DFT results

| formula | symmetry | case | method | remark | result |
|---|---|---|---|---|---|
| SrRuCoO$_6$ | #149 | - | AM05 | - | maximum local spin moment 0.565 μB |
| RuBiAs | #14 | - | vdW-DF2 | - | mean density of states in a window of roughly ±0.4 eV centred on E$_F$ 0.674 states/eV per atom |
| HfNH | #216 | (110) slab, thickness t = 5.2 Å | r²SCAN | - | surface formation energy 1.72 J/m² |
| Ag$_2$ZnSiS$_4$ | #31 | - | GGA-PBEsol | - | hole effective mass (harmonic mean over directions) 1.075 m₀ |
| In$_3$Ga$_3$S$_2$Te$_4$ | #8 | lead at the gallium position (site 2 of 3), on 1 of 9 sublattice sites | SevenNet-l3i5+D3(BJ) (machine-learned potential) | - | substitution energy 0.37 eV |
| C40 TaSi2 | P6422 | (11-20) surface, 5.6 Å film | r²SCAN+SOC | doubtful: it includes the strain energy of another functional's geometry | surface formation energy 2.42 J/m² |
| HgZn$_3$S$_3$Se | #160 | (11$\bar{2}$0) slab, thickness t = 5.9 Å | GGA-PBEsol | - | ionization energy 5.83 eV |
| ilmenite nickel titanate | - | (11$\bar{2}$0) slab, thickness t = 7.5 Å | HSE | not the ground state | maximum local spin moment 1.742 μB |
| Rb$_2$PoCl$_6$ | #87 | (101) slab, thickness t = 11.9 Å | HSEsol | - | calculated minimum direct band gap 4.431 eV |
| HfTa$_2$Si$_2$ | #127 | neutral silicon vacancy, supercell of 40 atoms | r²SCAN | - | mean density of states in a window of roughly ±0.4 eV centred on E$_F$ 0.298 states/eV per atom |
| MgPd3Cu2 | P-3m1 | (10-10) surface, 14.7 Å film | HSE | doubtful: it includes the strain energy of another functional's geometry | surface formation energy 1.54 J/m² |
| ZrCl (zirconium monochloride) | #164 | - | HSE06+D3(BJ) | - | calculated electronic band gap 0.00 eV |
| Ca$_2$HgI$_4$ | #166 | two-dimensional (2D) nanosheet, layer number N = 1 | LDA | - | hole effective mass (harmonic mean over directions) 3.475 m₀ |
| HfTiF$_6$ | #225 | - | OFR2 | - | mean density of states in a window of roughly ±0.4 eV centred on E$_F$ 0.452 states/eV per atom; spin polarization P close to the Fermi level 99.88 %; maximum local spin moment 1.573 μB |
| Sc$_2$MnRh$_3$ | #65 | - | r²SCAN | - | net magnetization 0.76 μ_B/atom |
| YCuO$_3$ | #62 | - | HSE | - | calculated electronic band gap 1.71 eV |